Computed values

hexagonal La2O3 in P-3m1, Zr on La's site next to a vacancy of O, charge -2, spin 3/2, on the O site with 4 La at a mean 2.39 Å, about C3v symmetry, nucleus: La with 6 O at 2.39 to 2.99 Å, with the most spin, mean of 3 alike
functional: HSE06
remark: hardly checked against measurements for such a metal; the orbital term is left out, and may be large; the isotropic part lacks core polarization
isotropic part of the ¹³⁹La hyperfine tensor: 65.2 MHz
axial component T of the ¹³⁹La A-tensor (A∥ = a$_{iso}$ + 2T): 5.72 MHz